r²SCAN+rVV10 gives As5 Nb4 Ta1 [R-3m, No. 166] (P = 6 GPa) a density of electronic states g(E) within roughly 0.2 eV on either side of the Fermi level of 0.808 states/eV per atom.